Calculated properties

crystal; space group; theory; remark; mixing energy relative to Cu and Ru in the Fm-3m structure [meV atom⁻¹]
CuRu; P4/mmm; PET-OMat-S (machine-learned potential); doubtful: the cell and its end members may not have kept one structure; 336.5
Cu3Ru; Pm-3m, No. 221; BLYP; doubtful: it includes the strain energy of another functional's geometry; 232.1